Formula & Theory & Result \\
\hline
cubic La$_2$Hf$_2$O$_7$(110) deposited on cubic ScNiSb(110) & r²SCAN+rVV10 with HSE06 band edges & valence band lineup (La$_2$Hf$_2$O$_7$ measured from ScNiSb) -3.90 eV; conduction band lineup (La$_2$Hf$_2$O$_7$ measured from ScNiSb) 1.64 eV \\
ScAu/3C-SiC(110) & r²SCAN & energy per unit interface area 1.60 J/m^2 \\